Q: What does DFT-r2SCAN give for In1 Sb1 (space group F-43m) (in shear on (111) along [1-10], other stresses relaxed)?
A: The distance between the In-Sb neighbours that the load stretches most (at 0% shear strain) is 2.840 Å, the distance between the In-Sb neighbours that the load stretches most (at 1.4% shear strain) is 2.840 Å, the distance between the In-Sb neighbours that the load stretches most (at 3.5% shear strain) is 2.841 Å, the distance between the In-Sb neighbours that the load stretches most (at 7% shear strain) is 2.845 Å, the distance between the In-Sb neighbours that the load stretches most (at 10.5% shear strain) is 2.851 Å and the distance between the In-Sb neighbours that the load stretches most (at 14% shear strain) is 2.859 Å.